First-principles data

Crystal & Symmetry & Theory & Result \\
\hline
UEuO3 & Pnma, No. 62 & r2SCAN+U & mean Eu Bader volume 18.3 Å3; mean U Bader volume 17.1 Å3; mean O Bader volume 14.6 Å3 \\
Ru2BaXe5F22 & Fmmm, No. 69 & r²SCAN & mean Ba Bader volume 23.0 Å3; mean Ru Bader volume 9.3 Å3; mean Xe Bader volume 33.7 Å3; mean F Bader volume 15.6 Å3 \\
CoTiS3O12 & Cc, No. 9 & r2SCAN+U & mean Co Bader volume 9.4 Å3; mean Ti Bader volume 6.9 Å3; mean S Bader volume 3.4 Å3; mean O Bader volume 15.6 Å3 \\
Y7Au3 & P63mc & r²SCAN & mean Y Bader volume 22.7 Å3; mean Au Bader volume 41.1 Å3 \\
URh2Ge2 & I4/mmm & r²SCAN & mean U Bader volume 21.1 Å3; mean Rh Bader volume 17.9 Å3; mean Ge Bader volume 15.8 Å3 \\
Ga2Ru2YB & P4/mmm, No. 123 & r²SCAN & mean Y Bader volume 15.6 Å3; mean Ru Bader volume 17.8 Å3; mean Ga Bader volume 16.7 Å3; mean B Bader volume 9.1 Å3 \\
Sr2AlSbO6 & Fm-3m & r²SCAN & mean Sr Bader volume 15.2 Å3; mean Al Bader volume 3.2 Å3; mean Sb Bader volume 8.3 Å3; mean O Bader volume 12.6 Å3 \\
V6Mn5Ni & Immm & r²SCAN & mean V Bader volume 11.3 Å3; mean Mn Bader volume 14.7 Å3; mean Ni Bader volume 15.0 Å3 \\